At the DFT (r2SCAN) level, TiFe2Pt8 (space group C2/m) shows an elastic constant (C46) of 11.2 GPa. At the DFT (r2SCAN) level, MgO (magnesium oxide) (space group Ibam, orthorhombic) shows an elastic constant (C44) of 126 GPa, an elastic constant (C55) of 109 GPa and an elastic constant (C66) of 39.2 GPa. According to r2SCAN+rVV10, C22H28N6O8Zn (space group P-1, triclinic) has an elastic constant (C45) of -6.9 GPa, an elastic constant (C46) of -2.0 GPa and an elastic constant (C56) of -2.0 GPa. According to r2SCAN+rVV10, PdN2F3 (space group C2/m, monoclinic) has an elastic constant (C44) of 14.6 GPa, an elastic constant (C55) of 6.0 GPa, an elastic constant (C66) of 5.4 GPa, an elastic constant (C15) of 2.4 GPa, an elastic constant (C25) of -5.5 GPa and an elastic constant (C35) of -0.4 GPa. At the DFT (r2SCAN) level, SmCoSi2 (space group Cmcm, orthorhombic) shows an elastic constant (C44) of 81.2 GPa, an elastic constant (C55) of 50.9 GPa and an elastic constant (C66) of 76.0 GPa. At the DFT (r2SCAN) level, VRh6Zn5 (space group Cmmm, orthorhombic) shows an elastic constant (C11) of 329 GPa, an elastic constant (C12) of 125 GPa, an elastic constant (C13) of 170 GPa, an elastic constant (C22) of 327 GPa, an elastic constant (C23) of 164 GPa and an elastic constant (C33) of 279 GPa. At the DFT (r2SCAN) level, Mg2AuZn (space group P21/m, monoclinic) shows an elastic constant (C11) of 131 GPa, an elastic constant (C12) of 53.7 GPa, an elastic constant (C13) of 43.2 GPa, an elastic constant (C22) of 143 GPa, an elastic constant (C23) of 43.2 GPa and an elastic constant (C33) of 75.9 GPa. According to DFT (r2SCAN), Ca4Au5Si3 (space group Cm, monoclinic) has an elastic constant (C44) of 40.2 GPa, an elastic constant (C55) of 40.9 GPa, an elastic constant (C66) of 39.6 GPa, an elastic constant (C15) of -7.0 GPa, an elastic constant (C25) of -18.5 GPa and an elastic constant (C35) of -4.2 GPa. According to r2SCAN+rVV10, GaSe2 (space group P1, triclinic) has an elastic constant (C44) of 29.4 GPa, an elastic constant (C55) of 20.7 GPa, an elastic constant (C66) of 16.4 GPa, an elastic constant (C14) of -5.6 GPa, an elastic constant (C15) of -4.2 GPa and an elastic constant (C16) of -2.6 GPa. At the DFT (r2SCAN) level, Ag4In2Al (space group Cm) shows an elastic constant (C11) of 99.7 GPa, an elastic constant (C12) of 77.6 GPa, an elastic constant (C13) of 59.1 GPa, an elastic constant (C22) of 90.9 GPa, an elastic constant (C23) of 60.4 GPa and an elastic constant (C33) of 139 GPa. According to DFT (r2SCAN), ScFeCo4 (space group F-43m, cubic) has an elastic constant (C11) of 200 GPa, an elastic constant (C12) of 150 GPa and an elastic constant (C44) of 71.1 GPa. According to r2SCAN+rVV10, Rb2AuSbS4 (space group Pbcm, orthorhombic) has an elastic constant (C11) of 30.7 GPa, an elastic constant (C12) of 9.2 GPa, an elastic constant (C13) of 5.3 GPa, an elastic constant (C22) of 50.1 GPa, an elastic constant (C23) of 6.9 GPa and an elastic constant (C33) of 42.3 GPa.